CH3C(C)C(CH2)CH2* + O* → CH3C(C)C(CH)CH2* + OH* on Ru(10-15) was studied in rev-vdW-DF2 (remark: a much lower path may exist), where its length of the breaking C-H bond in the transition state equals 1.38 angstrom, its dTS(H-O), forming bond equals 1.22 angstrom, its ν_imag of the transition state (magnitude, slab frozen) equals 1350 1/cm, its transition-state net Bader charge of the adsorbate equals -1.63 e and its ZPE difference between transition state and initial state equals -0.19 eV.